{"formula": "Ga2Al3As5", "case": "(100) slab, around 8 Å thick, {110} surface in the parent cubic setting, substitutional P on the outermost As sites", "xc": "PBEsol", "calculated smallest direct gap [eV]": 1.214}